compound, space group, functional, result
Cs3LuAs2, Ibam, r2SCAN+rVV10, magnitude of C_Q(As) 35.9 MHz; max. NQR freq. (As) 18.0 MHz
K3La2ThS6, C2/m, r2SCAN+rVV10, magnitude of C_Q(Th) 895 MHz; max. NQR freq. (Th) 261 MHz
HgSnTeO6, P-31c, r²SCAN, magnitude of C_Q(O) 6.81 MHz; max. NQR freq. (O) 1.86 MHz
Na3Ca2TaSe6, C2/m, r2SCAN+rVV10, magnitude of C_Q(Ta) 391 MHz; max. NQR freq. (Ta) 82.3 MHz
Rb4K2BiSb, P-6m2, r2SCAN+rVV10, magnitude of C_Q(Sb) 31.7 MHz; max. NQR freq. (Sb) 9.52 MHz
SrAu2ZnGe, Imm2, r²SCAN, magnitude of C_Q(Zn) 3.96 MHz; max. NQR freq. (Zn) 1.14 MHz; germanium electric field gradient (V_zz) 4.77 ×10²¹ V/m²; (V_xx − V_yy)/V_zz at the Ge site 0.36; magnitude of C_Q(Ge) 22.6 MHz; max. NQR freq. (Ge) 3.73 MHz
Tl2PbCu2Br6, C2/m, r2SCAN+rVV10, magnitude of C_Q(Cu) 52.4 MHz; max. NQR freq. (Cu) 26.2 MHz
Sr3Mn2VO9, P2/c, r2SCAN+U, magnitude of C_Q(V) 1.29 MHz; max. NQR freq. (V) 0.264 MHz